r²SCAN+D3(BJ) predicts that In4NAs2Sb (P-4m2) has a computed band gap of 0.00 eV.
LDA (VWN) predicts that TlOCl (Pmmn) has a computed band gap of 0.69 eV.
EV93 gives NbPt2Se4Te2 (Cm) (-1% uniaxial strain along [010]) a computed band gap of 0.00 eV.
PBEsol+DMFT gives TiHfGe (P4/nmm) (+3% biaxial strain in (110), no Poisson relaxation) a computed band gap of 0.00 eV.